Calculated properties

| Crystal | Space group | System | Functional | Remark | Result |
|---|---|---|---|---|---|
| solution-phase oxidation by HO2⁻ of the Si–Si linkage in SiF3–SiH3 (a cluster mimicking silicon, with water as solvent) | - | 3 extra explicit H2O, [etchant] = 1 M, multistep oxidation pathway | ωB97M-V/SMD//B3LYP-D4 | this method missed its lab check | electronic energy of the fourth transition state relative to the separated reactants (Si-O breaks) -102.1 kJ/mol; electronic energy of the fourth intermediate relative to the separated reactants (adduct) -119.7 kJ/mol; electronic energy of the fifth transition state relative to the separated reactants (Si-O forms, Si-Si breaks, O-O breaks and H transfer) -70.7 kJ/mol; electronic energy of the product complex relative to the separated reactants -679.1 kJ/mol |
| zinc-blende gallium arsenide | No. 216 | O on the As site, defects of charge +1 at 1 × 10²⁰ cm⁻³, no scattering by free electrons or holes | PBEsol (partly with r²SCAN force constants) + T-matrix and Boltzmann transport | the same calculation in r2SCAN missed its lab check on dopants that give free carriers; the defect's scattering is probably a little low | lattice thermal conductivity at 300 K (free paths limited by boundaries to 20 nm) 4.57 W/(m K); lattice thermal conductivity at 300 K (free paths limited by boundaries to 100 nm) 8.02 W/(m K); lattice thermal conductivity at 300 K (free paths limited by boundaries to 1000 nm) 12.3 W/(m K) |
| reaction C2H5* → C2H4* + H* on Si-terminated ZrSi2(021) (axes c < a < b) | - | - | RPBE//rev-vdW-DF2 | not checked against measurements | reaction energy (each species adsorbed separately) 0.47 eV |
| 4H-SiC | P63mc | Ir on Si's site, on the 2b site with 4 C neighbours at a mean 1.89 Å | r²SCAN with HSE06 band edges | a charge may not be stable | lowest stable charge -2 e |
| amorphous InGaZnO4 | - | O atom (bonded to 1 In and 3 Zn; 3.22 Å from the defect) at an O vacancy holding one H (charge -1; as H on metal; the missing O was bonded to 2 In, 1 Ga and 1 Zn; nearest metals Zn at 1.6 Å, Ga at 2.2 Å, In at 2.4 Å, Ga at 3.1 Å and In at 3.3 Å) | LAK on r²SCAN geometries | such values missed their lab check; a learned potential made the glass; metals trap two of the electrons, and in HSE06 such forms are almost never as stable as charge +1 | quadrupole coupling C_Q of ¹⁷O 2.84 MHz |
| gas-phase reaction Ti2Cl8 → 2 TiCl4 | - | - | optB88-vdW//PBE0-D3(BJ) | not checked against measurements | dissociation enthalpy at 298 K 10.0 kJ/mol |
| methyl-functionalized amorphous SiO2 (model of SiOCH) with 2.8 Si-CH3/nm² and 1.4 OH/nm² | - | reaction O-H* + Ru(tmm)(CO)3 → O-Ru(CO)3(tmm·H)* (Ru(tmm)(CO)3 = tricarbonyl(trimethylenemethane)ruthenium) at a full inhibitor layer of butyltrihydroxysilane (bound by Si(nBu)(OH)3 → SiC4H11O3* + H*; 2.8 per nm²), less one molecule per cell,, supercell area of 1.45 nm² | HSE06-D3(BJ)//r²SCAN+rVV10 | not checked against measurements; a higher saddle may lie on the way; a surface atom is drawn up, over an unknown barrier; an unconfirmed saddle; one patch of a glass that a learned potential made; the slab may have a lower form | transition-state energy (relative to the separated reactants) 1.11 eV; activation barrier (from the adsorbed state) 1.92 eV; shift of the transition-state energy by the inhibitor (inhibited less uninhibited surface, each at its best site) 0.67 eV |
| gaseous TiBr3⁺ | - | singlet, cation of: titanium tribromide | ωB97X-D3(BJ) | - | Hirshfeld charge on the Ti atom 0.66 e; Hirshfeld charge on each Br atom 0.11 e |
| amorphous In-Ga-Zn oxide (In:Ga:Zn = 3:1:2) | - | O atom (neighbours In at 2.08 Å (which has 6 O), In at 2.10 Å (5 O), In at 2.10 Å (5 O)), defect-free, quenched sample 4 | r2SCAN meta-GGA | not checked against measurements; a learned potential made the glass | initial-state O 1s binding-energy shift (relative to its element's mean in the defect-free film) -0.68 eV |
| gas-phase addition pathway from WOF4 + N2H4 to W(NH2NH)(OH)F4 | - | - | PW6B95-D3(BJ)//ωB97X-D3(BJ) | not checked against measurements | activation enthalpy at 298 K (from separated reactants, singlet path) 33.2 kJ/mol |
| ferroelectric lithium tantalate | - | Mg on the Ta site | r²SCAN with HSE06 band edges | the host's gap is unsure; the carriers probably lie mostly on the host's atoms | transition level above valence band (+1/0) 1.20 eV; transition level below conduction band (+1/0) 4.23 eV |
| single Zr adatom on a free-standing pristine 1T-SnS2 monolayer | - | - | rev-vdW-DF2 on r²SCAN+rVV10 geometries | not checked against measurements; assumes that the spin changes freely | barrier to pass through the sheet from its deepest site 3.56 eV |
| gas-phase reaction HfCl2(NMe2)2 → HfCl2(NMe2) + NMe2 | - | - | CCSD(T)//PBE0-D3(BJ) | not checked against measurements | bond dissociation enthalpy at 298 K 404.7 kJ/mol |
| wurtzite AlN with In on 8.33% of the cation sites | - | (0001) film at -3% biaxial strain, one quasi-random Al44In4N48 cell | DFT (PBEsol) | not checked against measurements | static permittivity perpendicular to c (at fixed strain) 8.16; static permittivity along c (at fixed strain) 9.55 |
| c-boron nitride | - | Cu on the B site, defects of charge -2 at 1 × 10²⁰ cm⁻³, no scattering by free electrons or holes | HSE06 (partly with r²SCAN force constants) + T-matrix and Boltzmann transport | the same calculation in r2SCAN missed its lab check on dopants that give free carriers; the defect's scattering is probably a little low; from a small supercell, whose images affect the defect strongly | lattice thermal conductivity at 200 K 549 W/(m K); lattice thermal conductivity at 400 K 312 W/(m K); lattice thermal conductivity at 600 K 263 W/(m K) |
| the gas-phase ligand exchange GeCl4 + Al(CH3)3 → GeCl3CH3 + Al(CH3)2Cl | - | - | ωB97X-D3(BJ) | - | Ge-C distance (new bond in the first product) 1.92 Å; Ge-C Mayer bond order (new bond in the first product) 1.09; Hirshfeld charge on the Ge in the first product 0.43 e; Al-Cl distance (new bond in the second product) 2.11 Å; Al-Cl Mayer bond order (new bond in the second product) 1.14; Hirshfeld charge on the Al in the second product 0.58 e |